{"compound": "SnGe6SeS4Te2", "space_group": "Imm2", "method": "PET-OMat-S (machine-learned potential)", "remark": "doubtful: the cell and its end members may not have kept one structure", "energy of mixing ΔE_mix (reference states: SnGe6Se5Te2 and SnGe6S5Te2, both in space group Imm2) [meV per atom]": 6.239}